Calculated properties

Compound; Case; Theory; Remark; Result
SiGe (F-43m) with P on 1.56% of the Ge sites (3.7×10²⁰ cm⁻³); ordered alloy, periodic array of neutral dopants, at the undoped r2SCAN lattice, no spin-orbit coupling; TASK on r2SCAN geometries; not checked against measurements; "energy shift of the top of the valence band on doping, with the cores of the host atoms lined up -0.030 eV; unfolded weight at the valence band edge Ev 99 %; P contribution to the valence band maximum 0.5 %; change in CBM energy due to doping, with the host atom cores as reference -0.059 eV; unfolded weight at the conduction band edge Ec 96 %; proportion of the CBM wavefunction residing on P 2.8 %"
ZnO:Ta (P63mc, [Ta] = 1.2×10²¹ cm⁻³, 2.78% of Zn sites); periodic array of neutral dopants, at the undoped r2SCAN lattice, site symmetry 3m, no spin-orbit coupling; TASK on r2SCAN geometries; "not checked against measurements; its carriers are neither clearly free nor bound"; "energy shift of the top of the valence band on doping, with the cores of the host atoms lined up -0.027 eV; unfolded weight at the valence band edge Ev 77 %; Ta contribution to the valence band maximum 0.1 %"
crystalline GaAs (F-43m) containing 6.25 Bi_As impurities per hundred As sites (1.4×10²¹ cm⁻³); periodic array of neutral dopants, at the undoped r2SCAN lattice, no spin-orbit coupling; LAK on r2SCAN geometries; not checked against measurements; "energy shift of the top of the valence band on doping, with the cores of the host atoms lined up 0.169 eV; unfolded weight at the valence band edge Ev 91 %; Bi contribution to the valence band maximum 12 %; change in CBM energy due to doping, with the host atom cores as reference 0.026 eV; unfolded weight at the conduction band edge Ec 93 %; proportion of the CBM wavefunction residing on Bi 1.8 %"